Computed values

compound; space group; system; method; result
GaVO4; C2/m; interstitial Ga; r2SCAN with HSE06 band edges; "zero phonon line (hole capture at charge +2) 2.12 eV; relaxation energy (hole capture at charge +2) 0.76 eV; mean phonon energy (hole capture at charge +2) 80 meV; lower bound on the Huang Rhys factor (hole capture at charge +2) 9.4; classical barrier to nonradiative capture (hole capture at charge +2) 0.61 eV; emission peak if radiative (hole capture at charge +2) 1.36 eV"
BaAs2O6; C2/c, #15; N at the O position (NO), crystallographic site 8f, atomic coordinates (0.18, 0.38, 0.04); r2SCAN with HSE06 band edges; "zero phonon line (electron capture at charge 0) 2.75 eV; relaxation energy (electron capture at charge 0) 1.29 eV; mean phonon energy (electron capture at charge 0) 61 meV; lower bound on the Huang Rhys factor (electron capture at charge 0) 21.0; classical barrier to nonradiative capture (electron capture at charge 0) 0.41 eV; emission peak if radiative (electron capture at charge 0) 1.46 eV"